Computed values

MS-B86bl run on NbS [P-6m2], -1% equibiaxial strain in (10-10) finished: N(E) within ~0.2 eV of EF = 0.599 states/eV per atom, mean Fermi velocity ⟨vF⟩ = 5.898 10⁵ m/s, strain energy = 3.696 meV per atom, mean in-plane stress σ∥ (positive = tensile) = -3.621 GPa
DFT (PBEsol) run on ZnTaN2 [I4_1/amd], lattice fixed to that of MgTaN2 finished: N(E) within ~0.2 eV of EF = 0.234 states/eV per atom
DFT (PBEsol) run on Nb2Pd [P4/nmm] finished: N(E) within ~0.2 eV of EF = 0.825 states/eV per atom
HSE06 hybrid DFT run on Ta3W5 [P4/mmm] finished: N(E) within ~0.2 eV of EF = 0.377 states/eV per atom
HSE06 hybrid DFT run on RuPb2 [I4/mcm], at 1.5 GPa finished: N(E) within ~0.2 eV of EF = 0.509 states/eV per atom
r2SCAN meta-GGA run on Sn4S5 [I4/m] finished: N(E) within ~0.2 eV of EF = 0.392 states/eV per atom
HISS run on MgYCuZn [F-43m] finished: N(E) within ~0.2 eV of EF = 0.451 states/eV per atom, mean Fermi velocity ⟨vF⟩ = 6.438 10⁵ m/s, polycrystalline shear modulus in the Voigt-Reuss-Hill approximation = 34.52 GPa, VRH Young's modulus = 88.04 GPa, elastic stiffness constant C11 = 101.7 GPa, elastic stiffness constant C12 = 47.09 GPa
r2SCAN meta-GGA run on CuIn2 [R-3m] finished: N(E) within ~0.2 eV of EF = 0.396 states/eV per atom, mean Fermi velocity ⟨vF⟩ = 12.03 10⁵ m/s
optPBE-vdW run on PtRhCuAl [P42/mmc] finished: N(E) within ~0.2 eV of EF = 0.508 states/eV per atom
HSE06 hybrid DFT run on W4Mo [C2/m] finished: N(E) within ~0.2 eV of EF = 0.344 states/eV per atom
HSE06 hybrid DFT run on VNbMo4 [P-3m1] (remark: doubtful) finished: N(E) within ~0.2 eV of EF = 0.455 states/eV per atom
revTPSS run on InGa2BSb4 [Pm] finished: N(E) within ~0.2 eV of EF = 0.060 states/eV per atom
DFT-LDA run on Ti2CSi MAX phase, +1.5% (0001) biaxial strain, out-of-plane dimension fixed finished: N(E) within ~0.2 eV of EF = 0.405 states/eV per atom
r2SCAN+rVV10 run on ZrAgCu4 [F-43m] finished: N(E) within ~0.2 eV of EF = 0.525 states/eV per atom
r2SCAN meta-GGA run on LaYPt2 [Amm2], +1.6% (001) biaxial strain, out-of-plane dimension fixed finished: N(E) within ~0.2 eV of EF = 0.654 states/eV per atom, mean Fermi velocity ⟨vF⟩ = 4.868 10⁵ m/s, strain energy = 7.763 meV per atom, mean in-plane stress σ∥ (positive = tensile) = 3.151 GPa
r2SCAN meta-GGA run on TiGeAs [I4mm] finished: N(E) within ~0.2 eV of EF = 0.344 states/eV per atom, mean Fermi velocity ⟨vF⟩ = 6.295 10⁵ m/s
DFT-LDA run on Au2CuSn [P4/mmm] finished: N(E) within ~0.2 eV of EF = 0.305 states/eV per atom, mean Fermi velocity ⟨vF⟩ = 10.32 10⁵ m/s
r2SCAN-L run on tetragonal YSi2 finished: N(E) within ~0.2 eV of EF = 0.412 states/eV per atom
MS2 run on MoGe2C3 [P3m1] finished: N(E) within ~0.2 eV of EF = 0.209 states/eV per atom
HSEsol run on Pt3Ag2Cu [P-3m1] finished: N(E) within ~0.2 eV of EF = 0.301 states/eV per atom
HSE06 hybrid DFT run on Hf5Pt3 [P-4m2] finished: N(E) within ~0.2 eV of EF = 0.526 states/eV per atom
optPBE-vdW run on Zr3S5Te [P3m1], at 3 GPa finished: N(E) within ~0.2 eV of EF = 0.225 states/eV per atom
r2SCAN+D4 run on AgBrCl [P2_1/m], uniaxially strained by -1% along [010] finished: N(E) within ~0.2 eV of EF = 0.723 states/eV per atom
HISS+SOC run on ZrPd2Au [I4/mmm], at 10 GPa finished: N(E) within ~0.2 eV of EF = 0.257 states/eV per atom, mean Fermi velocity ⟨vF⟩ = 7.280 10⁵ m/s
PBEsol+D3(BJ) run on Ba2MgCd3Ge4 [C222], -0.5% biaxial strain in the (001) plane (remark: doubtful) finished: N(E) within ~0.2 eV of EF = 0.347 states/eV per atom
r2SCAN meta-GGA run on SrAg2Y [Fm-3m] finished: N(E) within ~0.2 eV of EF = 0.733 states/eV per atom, mean Fermi velocity ⟨vF⟩ = 5.577 10⁵ m/s, directionally averaged bare plasma frequency = 5.441 eV, (ρλ)_avg over directions = 10.58 10⁻¹⁶ Ω m²
r2SCAN+SOC run on Ca2InCuP2 [P-6m2], lattice fixed to that of Ca2AuCuP2 finished: N(E) within ~0.2 eV of EF = 0.417 states/eV per atom
BEEF-vdW run on Mg2La2Pd [I4/mmm] (remark: doubtful) finished: N(E) within ~0.2 eV of EF = 0.921 states/eV per atom
r2SCAN meta-GGA run on HfTaN2 [P6_3/mmc] (remark: doubtful) finished: N(E) within ~0.2 eV of EF = 0.436 states/eV per atom
AM05 run on TiCrNiAl [F-43m], uniaxially strained by -2.4% along [001] finished: N(E) within ~0.2 eV of EF = 1.444 states/eV per atom, mean Fermi velocity ⟨vF⟩ = 1.243 10⁵ m/s, DOS spin polarization near EF = -75.74 %, largest local magnetic moment (spin contribution) = 1.022 Bohr magnetons, strain energy = 2.779 meV per atom, uniaxial normal stress (compression negative) = -3.127 GPa
r2SCAN+D3(BJ)-ATM run on Mo2SiP [P4mm] finished: N(E) within ~0.2 eV of EF = 0.337 states/eV per atom, mean Fermi velocity ⟨vF⟩ = 5.331 10⁵ m/s, directionally averaged bare plasma frequency = 4.752 eV, Drude plasma frequency for light polarized in the basal plane = 4.678 eV, bare c-axis plasma frequency ωp,c = 4.897 eV, (ρλ)_avg over directions = 13.19 10⁻¹⁶ Ω m²
mBEEF run on TiNb2RuN4 [Pmm2] finished: N(E) within ~0.2 eV of EF = 0.319 states/eV per atom